Calculated properties

Crystal  Case  Functional  Remark  C_Q(²H) [MHz]  Quadrupole asymmetry parameter η
amorphous In-Zn mixed oxide with a molar In-to-Zn ratio of 1:5  H atom (of a hydroxyl; nearest O at 0.983 and 1.76 Å; its O has Zn at 1.94 Å (which has 4 O), Zn at 2.03 Å (4 O), Zn at 2.26 Å (4 O)) at interstitial H (charge +1; as a hydroxyl; nearest metals Zn at 2.2 Å, Zn at 2.4 Å, Zn at 2.4 Å, Zn at 2.7 Å and In at 2.7 Å)  HSE06 on r²SCAN geometries  such values missed their lab check, which had only other elements; a learned potential made the glass; includes a lasting rearrangement of the glass  0.235  0.06
amorphous indium gallium zinc oxide with an atomic ratio of In:Ga:Zn = 3:2:1  H atom (neighbours Ga at 1.60 Å (which has 3 O), Zn at 2.24 Å (4 O); nearest O at 2.53 and 2.54 Å) at an O vacancy with one H 2.0 Å away (charge -1; as H on metal; the missing O was bonded to 3 In and 1 Ga; the metals nearest to the vacant site are Ga at 1.8 Å, In at 1.8 Å, In at 2.2 Å, In at 2.4 Å and Ga at 3.8 Å)  LAK on r²SCAN geometries  such values missed their lab check, which had only other elements; a learned potential made the glass; it may ionize in a larger cell; metals trap two of the electrons, and in HSE06 such forms are almost never as stable as charge +1  0.071  0.10
In2O3 (amorphous)  H atom (neighbours In at 1.91 Å (which has 5 O), In at 1.91 Å (3 O); nearest O at 2.46 and 2.51 Å) at an O vacancy holding two H (charge 0; as two H on metals; the missing O was bonded to 4 In; nearest metals In at 2.1 Å, In at 2.2 Å, In at 2.4 Å, In at 2.9 Å and In at 3.9 Å)  HSE06 on r²SCAN geometries  such values missed their lab check, which had only other elements; a learned potential made the glass  0.041  0.60
amorphous In-Ga oxide (In:Ga = 1:5)  H atom (neighbours Ga at 1.56 Å (which has 3 O), In at 2.29 Å (5 O); nearest O at 2.69 and 2.73 Å) at an O vacancy holding one H (charge +1; as H on metal; the missing O was bonded to 1 In and 2 Ga; nearest metals Ga at 1.8 Å, In at 2.3 Å, Ga at 3.0 Å, Ga at 3.6 Å and Ga at 3.7 Å)  HSE06 on r²SCAN geometries  such values missed their lab check, which had only other elements; a learned potential made the glass; includes a lasting rearrangement of the glass  0.081  0.14
amorphous Ga-Zn oxide (Ga:Zn = 5:1)  H atom (neighbours Ga at 1.64 Å (which has 5 O), Ga at 1.71 Å (4 O); nearest O at 2.25 and 2.38 Å) at interstitial H (charge -1; as H on metal; nearest metals Ga at 1.6 Å, Ga at 1.7 Å, Ga at 2.8 Å, Ga at 3.0 Å and Ga at 3.1 Å)  DFT (r2SCAN)  such values missed their lab check, which had only other elements; a learned potential made the glass; usually not the lowest form at this charge  0.095  0.10
amorphous indium gallium zinc oxide with an atomic ratio of In:Ga:Zn = 1:2:1  H atom (of a hydroxyl; nearest O at 0.980 and 2.12 Å; its O has Ga at 1.89 Å (which has 4 O), Ga at 1.99 Å (5 O)) at interstitial H (charge -1; as a hydroxyl; nearest metals Ga at 2.4 Å, Ga at 2.4 Å, In at 2.8 Å, Ga at 2.9 Å and Ga at 3.0 Å)  LAK on r²SCAN geometries  such values missed their lab check, which had only other elements; a learned potential made the glass; it may ionize in a larger cell; metals trap two of the electrons, and in HSE06 such forms are almost never as stable as charge +1; includes a lasting rearrangement of the glass  0.250  0.15
amorphous indium gallium zinc oxide with an atomic ratio of In:Ga:Zn = 5:1:3  H atom (neighbours Zn at 1.70 Å (which has 3 O), In at 1.94 Å (6 O); nearest O at 2.61 and 2.73 Å) at an O vacancy holding one H (charge +1; as H on metal; the missing O was bonded to 2 In and 2 Zn; nearest metals In at 1.9 Å, Zn at 2.0 Å, Zn at 2.4 Å, In at 2.6 Å and Ga at 3.5 Å)  LAK on r²SCAN geometries  such values missed their lab check, which had only other elements; a learned potential made the glass  0.064  0.10
amorphous Ga-Zn oxide (Ga:Zn = 1:1)  H atom (neighbours Zn at 1.62 Å (which has 3 O), Ga at 1.70 Å (3 O); nearest O at 2.49 and 2.58 Å; H at 2.08 Å) at an O vacancy holding two H (charge 0; as two H on metals; the missing O was bonded to 2 Ga and 1 Zn; nearest metals Ga at 1.7 Å, Ga at 2.0 Å, Zn at 2.4 Å, Zn at 3.0 Å and Zn at 3.3 Å)  HSE06 on r²SCAN geometries  such values missed their lab check, which had only other elements; a learned potential made the glass  0.089  0.21